First-principles data

[r2SCAN] CrB-type calcium monosilicide (Cmcm, #63), pressure: 4 GPa: mean density of states in a window of roughly ±0.2 eV centred on EF = 0.377 states/eV per atom
[MACE-MPA-0 (machine-learned potential)] tetragonal V₆PtPd (P4/mmm, #123), +0.5% biaxial strain parallel to (001): atomic volume = 13.8 Å³ per atom
[r2SCAN] B2 RuAl (Pm-3m), +3% biaxial strain in the (001) plane, other dimensions held: mean density of states in a window of roughly ±0.2 eV centred on EF = 0.801 states/eV per atom, average band velocity magnitude at EF = 5.497 10⁵ m/s, strain energy = 34.34 meV per atom, mean biaxial stress (tension positive) = 13.10 GPa
[PBE+rVV10L] trigonal ordered MoSe₁.₅Te₀.₅ (P3m1, #156): E_f = -0.55 eV atom⁻¹